Compound & Theory & Remark & Thermodynamic energy threshold E_thr at 0 K [eV] \\
\hline
the gas-phase dissociative ionization e⁻ + SiF2(OEt) → SiF(OEt) + F⁺ + 2 e⁻ & B2GP-PLYP-D3(BJ)//ωB97X-D3(BJ) & not checked against measurements & 21.87 \\
gas-phase dissociative ionization e⁻ + TaCl(OMe) → Ta(OMe) + Cl⁺ + 2 e⁻ & CCSD(T)//ωB97X-D3(BJ) & not checked against measurements; a ground state's spin is unsure; spin-contaminated & 18.20 \\
gas-phase dissociative ionization e⁻ + SiMe2(OMe) → SiMe(OMe) + CH3⁺ + 2 e⁻ & ωB97M-V//ωB97X-D3(BJ) & not checked against measurements & 11.81 \\
gas-phase ion-pair formation e⁻ + MoCp(CO) → Mo(CO)⁺ + Cp⁻ + e⁻ & ωB97M-V//ωB97X-D3(BJ) & not checked against measurements; a ground state's spin is unsure & 8.48 \\